First-principles data

Ti2VH7 in P-3m1 by PBEsol → density 4.20 g/cc, density of states at the Fermi level 0.33 per eV per atom